Simulation summary

tetragonal Al<sub>2</sub>SbAs (P-4m2), S on the Sb site (S<sub>Sb</sub>), chemically ordered alloy by HSE06 -> distance from the S atom to its nearest neighbour, Al (charge +1) 2.49 Å, displacement of the S atom from the lattice site (charge +1) 0.01 Å